Computed values

harmonic transition-state theory on r2SCAN+rVV10//rev-vdW-DF2 gives the reaction NH3* + Cl* → NH2* + HCl* on Al-terminated D023-ZrAl3(110) (remark: the same calculation in rev-vdW-DF2 missed its lab check on barriers) a 200 °C forward rate constant per site at unit coverages, log10(k/s⁻¹) of -4.2, a 300 °C forward rate constant per site at unit coverages, log10(k/s⁻¹) of -1.3, a 400 °C forward rate constant per site at unit coverages, log10(k/s⁻¹) of 0.7 and a log10(k_rev/s⁻¹) at 300 °C, per site at unit coverages of 6.5.